Simulation summary

GeSi$_{8}$C(11$\bar{2}$0) surface (space group R3m), 7.4 Å film; HSE06 (remark: doubtful: it includes the strain energy of another functional's geometry); surface energy per unit area: 1.20 J/m²
Al4Se3S3 (space group Cm); rVV10; volume: 21.9 Å3/atom
V$_{3}$Mn$_{2}$Co (space group P4/mmm), neutral antisite Mn on the Co sublattice, 24-atom cell; PBEsol; near-Fermi-level density of states (DOS, window half-width ≈ 0.4 eV): 0.741 states/eV per atom; spin polarisation in the vicinity of the Fermi level: 22.70 %; total spin magnetic moment of the cell: 4.443 μB; maximum site-projected spin moment: 1.077 μB
TlMnAlF6 (space group P312), neutral Al interstitial, 27-atom cell, from the pure elements; r²SCAN; defect formation enthalpy ΔH$_{f}$: 2.06 eV
MnRhCoGe (space group F$\bar{4}$3m); PBEsol; single-crystal elastic constant C44: 110.3 GPa; maximum site-projected spin moment: 3.338 μB; Poisson's ratio (Voigt–Reuss–Hill average): 0.338
Pd$_{2}$AuSn (space group P4/mmm), neutral Au vacancy, 32-atom cell, from the pure elements; r²SCAN+D3(BJ); defect formation enthalpy ΔH$_{f}$: 0.69 eV
RuPt3Cu2Al2 (space group Fmmm); WC (remark: doubtful: it includes the strain energy of another functional's geometry); ΔE$_{mix}$ vs. P4/mmm Pt$_{2}$CuAl and P4/mmm Ru$_{2}$CuAl: 32.52 meV atom⁻¹
Sr2Au2PAs (space group P-6m2), (11-20) surface, 8.8 Å film; sX-LDA (remark: doubtful: it includes the strain energy of another functional's geometry); surface energy per unit area: 0.84 J/m²
Y$_{2}$ZrZn$_{3}$ (space group P$\bar{3}$m1), neutral antisite Zr on the Zn sublattice (8-fold site), 36-atom cell, from the pure elements; PBEsol; defect formation enthalpy ΔH$_{f}$: 1.50 eV
ZrGe (space group Cmcm), neutral Ge interstitial, 24-atom cell, Zr-rich; HSE06 (remark: doubtful: it includes the strain energy of another functional's geometry); defect formation enthalpy ΔH$_{f}$: 6.20 eV
Li2MgCoF6 (space group R3), Pb substituting for Li (6-fold site), 1 in 8; PBEsol; substitution energy: 3.93 eV
V2Ru, (0001) film, about 13 Å thick ({111} on the underlying cubic axes), with Ta for the outermost V; optB86b-vdW; workfunction: 3.72 eV
Ca4AuSnN2 (space group Amm2), (010) surface, 7.0 Å film; HSEsol; near-Fermi-level density of states (DOS, window half-width ≈ 0.2 eV): 0.253 states/eV per atom
HfZr$_{3}$Se$_{6}$Te$_{2}$ (space group P3m1), P on the Se site (site 2 of 6), 1 in 18; PET-MAD-S 1.6 (machine-learned potential) (remark: doubtful: it includes the strain energy of another functional's geometry); substitution energy: 1.54 eV
ZrS (space group P4/nmm); GFN1-xTB (tight binding); near-Fermi-level density of states (DOS, window half-width ≈ 0.4 eV): 2.426 states/eV per atom
SrCo$_{2}$Ga$_{5}$(100) surface (space group Immm), 4.0 Å film; r²SCAN; calculated VBM–CBM gap: 0.00 eV
Zr$_{2}$TiMo$_{3}$N$_{6}$ (space group P312), S on the N site, 1 in 18; LDA (remark: doubtful: the cells may differ in a second way, such as a distortion that only some of them made, so their differences needn't come from the stated change); near-Fermi-level density of states (DOS, window half-width ≈ 0.4 eV): 0.352 states/eV per atom
Ti$_{2}$TaNbN$_{4}$(100) surface (space group I4/mmm), 6.5 Å film; PBEsol; calculated VBM–CBM gap: 0.00 eV
YCuSi$_{3}$ (space group P2/m); PET-MAD-S 1.6 (machine-learned potential); formation energy per atom: -0.45 eV per atom
Cs$_{3}$LaI$_{6}$ (space group P4$_{2}$/m); HSE06; calculated largest E$_{g}$ near the Fermi energy: 4.310 eV; calculated energy gap between occupied and unoccupied states: 4.310 eV
Fe$_{6}$Al$_{2}$B (space group P$\bar{6}$2m), neutral antisite B on the Al sublattice, 27-atom cell, from the pure elements; MACE-MPA-0 (machine-learned potential); defect formation enthalpy ΔH$_{f}$: 0.56 eV
Sb$_{3}$Se$_{4}$ (space group R$\bar{3}$m), two-dimensional structure, 1 layer; LDA (remark: doubtful); workfunction: 4.64 eV
Rb2In2As2O (space group C2/m); DD-RSH-CAM; calculated VBM–CBM gap: 1.67 eV
Ba$_{3}$SnN (space group Pm$\bar{3}$m), Ga on the Sn site, 1 in 8; r²SCAN; near-Fermi-level density of states (DOS, window half-width ≈ 0.4 eV): 1.142 states/eV per atom
SrAu$_{2}$SnS$_{4}$ (space group I222); PBEsol; volume: 24.4 Å3/atom
LaYNi$_{7}$ (space group R3m); MACE-MPA-0 (machine-learned potential); polycrystalline shear modulus in the Voigt-Reuss-Hill approximation: 51.66 GPa; modulus of elasticity (Hill average): 135.9 GPa; maximum zone-centre phonon frequency ω$_{max}$ of the modelled cell: 280.5 cm-1; ΔE$_{mix}$ vs. R$\bar{3}$m Y$_{2}$Ni$_{7}$ and R$\bar{3}$m La$_{2}$Ni$_{7}$: 5.825 meV atom⁻¹; Poisson's ratio (Voigt–Reuss–Hill average): 0.315; longitudinal sound speed in the polycrystalline material: 4.883 km/s
KNaCdSnS$_{4}$ (space group I$\bar{4}$); PET-OMat-S+D3(BJ) (machine-learned potential); volume: 26.0 Å3/atom
Sc$_{2}$PSbO$_{8}$ (space group Cmmm); vdW-DF3-opt1; calculated VBM–CBM gap: 1.18 eV
B2 PtAl(110) surface, 6.5 Å film; MEAM (force field); surface energy per unit area: 1.87 J/m²
Mg$_{2}$BiN(11$\bar{2}$0) surface (space group R$\bar{3}$m), 9.9 Å film; r²SCAN; workfunction: 4.15 eV
Fe$_{8}$NiGa$_{3}$ (space group C2), far pair; PBEsol; near-Fermi-level density of states (DOS, window half-width ≈ 0.4 eV): 0.797 states/eV per atom; spin polarisation in the vicinity of the Fermi level: -18.69 %; total spin magnetic moment of the cell: 35.37 μB; maximum site-projected spin moment: 2.275 μB
HfTaNbC$_{3}$ (space group P3m1), neutral O at an interstitial site, 48-atom cell; r²SCAN+rVV10; near-Fermi-level density of states (DOS, window half-width ≈ 0.4 eV): 0.350 states/eV per atom